First-principles data

Compound & Space group & System & Theory & Result \\
\hline
Pb₄CaBa & Pnma & - & HISS & density of states within about 0.4 eV of the Fermi level 0.379 states/eV per atom \\
beta1-trinickel silicide & - & Pb_{Si}, 1/8 substitution & r2SCAN & lattice constant a 3.505 Å; mean distance from the doped site to its 12 nearest neighbours 2.590 Å; change in volume per atom 3.577 % \\